Compound	Space group	System	Functional	Remark	Result
Ca<sub>2</sub>RhPt<sub>3</sub>Sn<sub>4</sub>	P-4m2	-	HSEsol	-	DOS within ~0.4 eV of E<sub>F</sub> 0.363 states/eV per atom
CsHf<sub>2</sub>Br<sub>9</sub>	P2/c	tellurium-on-bromine substitution (Te<sub>Br</sub>) (site 2 of 5), substituted fraction x = 1/36	DD-PBE0	-	computed largest energy gap near the Fermi level 2.846 eV; computed E<sub>LUMO</sub> − E<sub>HOMO</sub> 2.846 eV; total spin moment per cell 1 μB; highest spin magnetic moment among all atomic sites 0.605 μB
Ag6Al	R-3	(0001) surface, 9.3 Å film	HSE06	-	DOS within ~0.2 eV of E<sub>F</sub> 0.260 states/eV per atom
Cu<sub>3</sub>InP<sub>2</sub>O<sub>8</sub>	C2/m	-	HSE06	-	volume per atom 11.6 Å³/atom
clinohedrite (CaH<sub>2</sub>ZnSiO<sub>5</sub>)	-	neutral silicon vacancy (V<sub>Si</sub>), calculated in a cell of 40 atoms	PBEsol	-	total spin moment per cell 2 μB; highest spin magnetic moment among all atomic sites 0.669 μB
Hf<sub>4</sub>Ir<sub>3</sub>Cu	Pmm2	neutral hafnium vacancy (V<sub>Hf</sub>) (next to 2 Hf and 7 Ir), calculated in a cell of 32 atoms	r2SCAN	-	average nearest-neighbor outward relaxation at the defect site -0.025 Å; greatest distance moved by any host atom 0.112 Å
Ti<sub>2</sub>V<sub>2</sub>GaS<sub>8</sub>	Imm2	(110) face, slab thickness = 14.5 Å	HISS	-	E<sub>vac</sub> − E<sub>VBM</sub> 6.32 eV
Ni<sub>6</sub>InSb	P-6m2	-	r2SCAN	-	DOS within ~0.4 eV of E<sub>F</sub> 0.874 states/eV per atom
Ca<sub>2</sub>AlO<sub>4</sub>	I4/mmm	zinc-on-aluminum substitution (Zn<sub>Al</sub>), substituted fraction x = 1/5	r2SCAN+SOC	-	substitution energy E<sub>sub</sub> 6.62 eV
CaCuO2	P4/mmm	-	LDA	-	DOS within ~0.4 eV of E<sub>F</sub> 0.192 states/eV per atom
LaAuBi<sub>2</sub>	P4/nmm	silver-on-gold substitution (Ag<sub>Au</sub>), substituted fraction x = 1/8	r2SCAN	-	substitution energy E<sub>sub</sub> 0.12 eV
Zn<sub>7</sub>S<sub>5</sub>Te<sub>2</sub>	P1	phosphorus-on-sulfur substitution (P<sub>S</sub>) (site 3 of 5), substituted fraction x = 1/10	HSE06	doubtful: it includes the strain energy of another functional's geometry	substitution energy E<sub>sub</sub> 2.27 eV
Ba<sub>6</sub>Pd<sub>2</sub>Zn	P-31m	(11-20) face, slab thickness = 11.8 Å	HISS	doubtful: it includes the strain energy of another functional's geometry	specific surface energy 0.44 J/m^2
La3PdZn	C2/m	-	r2SCAN	-	DOS within ~0.2 eV of E<sub>F</sub> 0.865 states/eV per atom
Ti<sub>3</sub>MoPt	Cmcm	(001) face, slab thickness = 8.8 Å	mBEEF	-	DOS within ~0.2 eV of E<sub>F</sub> 0.760 states/eV per atom
In<sub>5</sub>AlAs<sub>6</sub>	Pm	-	r2SCAN	-	lattice parameter a 7.388 Å; unit-cell parameter b 4.268 Å; length of lattice vector c 10.45 Å
Ti3IrPdIn3	P-6	Mo substituting for Ti, 1 in 9	r2SCAN	-	lattice parameter a 7.397 Å; length of lattice vector c 3.009 Å; average of the 12 shortest interatomic distances from the doping site 2.903 Å; volume change per atom -0.366 %
TiCl2	Fmm2	-	r2SCAN+D3(BJ)	-	volume per atom 19.1 Å³/atom
ScHfGa<sub>6</sub>	P4/mmm	neutral scandium vacancy (V<sub>Sc</sub>), calculated in a cell of 32 atoms	r2SCAN	-	DOS within ~0.4 eV of E<sub>F</sub> 0.330 states/eV per atom
KAg<sub>2</sub>VO<sub>4</sub>	I-42m	-	PBEsol	-	computed band-gap energy 1.08 eV
anorpiment (arsenic trisulfide)	P-1	zinc-on-arsenic substitution (Zn<sub>As</sub>) (site 1 of 4), substituted fraction x = 1/16	MACE-MPA-0+D3(BJ) (machine-learned potential)	-	substitution energy E<sub>sub</sub> -0.03 eV
Sc<sub>2</sub>VRh<sub>5</sub>B<sub>2</sub>	P4/mbm	neutral rhodium vacancy (Vac<sub>Rh</sub>) (4-fold site), relative to the pure elements, supercell of 40 atoms	PET-OMat-S (machine-learned potential)	-	defect formation enthalpy ΔH<sub>f</sub> 2.49 eV
ScGeBiTe<sub>4</sub>	R3m	2D form, 1 layer thick	vdW-DF2	-	electron effective mass 0.74 mₑ
strontium monofluorophosphate	P2<sub>1</sub>/c	sulfur-on-fluorine substitution (S<sub>F</sub>), substituted fraction x = 1/4	r2SCAN+D4	-	total spin moment per cell 1 μB; highest spin magnetic moment among all atomic sites 0.471 μB